Computed values

formula & system & theory & remark & result \\
\hline
gaseous OsO3F2 & name: difluorotrioxoosmium & binary-encounter-Bethe (BEB) theory on Hartree-Fock orbitals with an ωB97M-V threshold & not checked against measurements; its ionization threshold is unsure; Hartree-Fock's electronic state may differ from DFT's & peak total electron-impact ionization cross section 8.66 Å²; electron energy at the peak of the ionization cross section 116 eV \\
gaseous Hf(NMe2)3(NEtMe) & name: tris(dimethylamido)(ethylmethylamido)hafnium & binary-encounter-Bethe (BEB) theory on Hartree-Fock orbitals with an ωB97M-V threshold & not checked against measurements; Hartree-Fock's electronic state may differ from DFT's & peak total electron-impact ionization cross section 38.3 Å²; electron energy at the peak of the ionization cross section 76 eV \\
gaseous Ru(Me-amd)2(CO)2 & name: dicarbonylbis(N,N'-dimethylacetamidinato)ruthenium & binary-encounter-Bethe (BEB) theory on Hartree-Fock orbitals with an ωB97M-V threshold & not checked against measurements; Hartree-Fock's electronic state may differ from DFT's & peak total electron-impact ionization cross section 38.6 Å²; electron energy at the peak of the ionization cross section 80 eV \\
gaseous NBr3 & name: nitrogen tribromide & binary-encounter-Bethe (BEB) theory on Hartree-Fock orbitals with an ωB97M-V threshold & not checked against measurements & peak total electron-impact ionization cross section 13.2 Å²; electron energy at the peak of the ionization cross section 66 eV \\
gaseous BCl3(OH2) & name: aquatrichloroboron & binary-encounter-Bethe (BEB) theory on Hartree-Fock orbitals with an ωB97M-V threshold & not checked against measurements & peak total electron-impact ionization cross section 13.2 Å²; electron energy at the peak of the ionization cross section 74 eV \\
gaseous N2O & name: nitrous oxide & binary-encounter-Bethe (BEB) theory on Hartree-Fock orbitals with an ωB97M-V threshold & - & peak total electron-impact ionization cross section 3.96 Å² \\
gaseous Ni(MeCp)(allyl) & name: (allyl)(methylcyclopentadienyl)nickel & binary-encounter-Bethe (BEB) theory on Hartree-Fock orbitals with an ωB97M-V threshold & not checked against measurements; its ionization threshold is unsure; Hartree-Fock's electronic state may differ from DFT's & peak total electron-impact ionization cross section 22.2 Å²; electron energy at the peak of the ionization cross section 84 eV \\
gaseous SeO2(OH) & name: hydroxodioxoselenium & binary-encounter-Bethe (BEB) theory on Hartree-Fock orbitals with an ωB97M-V threshold & not checked against measurements; its ionization threshold is unsure & peak total electron-impact ionization cross section 6.94 Å²; electron energy at the peak of the ionization cross section 96 eV \\
gaseous WO2Me2 & name: dimethyldioxotungsten & binary-encounter-Bethe (BEB) theory on Hartree-Fock orbitals with an ωB97M-V threshold & not checked against measurements; Hartree-Fock's electronic state may differ from DFT's & peak total electron-impact ionization cross section 12.0 Å²; electron energy at the peak of the ionization cross section 85 eV \\
gaseous P(OEt) & name: ethoxophosphorus & binary-encounter-Bethe (BEB) theory on Hartree-Fock orbitals with an ωB97M-V threshold & not checked against measurements & peak total electron-impact ionization cross section 10.0 Å²; electron energy at the peak of the ionization cross section 74 eV \\
gaseous SiMe2(OEt)2 & name: diethoxydimethylsilane & binary-encounter-Bethe (BEB) theory on Hartree-Fock orbitals with an ωB97M-V threshold & not checked against measurements & peak total electron-impact ionization cross section 21.8 Å²; electron energy at the peak of the ionization cross section 80 eV \\
gaseous AlMe(OtBu) & name: (tert-butoxo)(methyl)aluminium & binary-encounter-Bethe (BEB) theory on Hartree-Fock orbitals with an ωB97M-V threshold & not checked against measurements & peak total electron-impact ionization cross section 18.0 Å²; electron energy at the peak of the ionization cross section 74 eV \\
gaseous PH2(SMe) & name: (methanethiolato)phosphine & binary-encounter-Bethe (BEB) theory on Hartree-Fock orbitals with an ωB97M-V threshold & not checked against measurements & peak total electron-impact ionization cross section 11.0 Å²; electron energy at the peak of the ionization cross section 64 eV \\
gaseous YBr & name: yttrium monobromide & binary-encounter-Bethe (BEB) theory on Hartree-Fock orbitals with an ωB97M-V threshold & not checked against measurements; Hartree-Fock's electronic state may differ from DFT's & peak total electron-impact ionization cross section 10.3 Å²; electron energy at the peak of the ionization cross section 48 eV \\
gaseous Te2 & name: ditellurium & binary-encounter-Bethe (BEB) theory on Hartree-Fock orbitals with an ωB97M-V threshold & not checked against measurements; its ionization threshold is unsure & peak total electron-impact ionization cross section 11.8 Å²; electron energy at the peak of the ionization cross section 46 eV \\
gaseous Sn(allyl)Cl3 & name: (allyl)trichlorotin & binary-encounter-Bethe (BEB) theory on Hartree-Fock orbitals with an ωB97M-V threshold & not checked against measurements & peak total electron-impact ionization cross section 19.0 Å²; electron energy at the peak of the ionization cross section 71 eV \\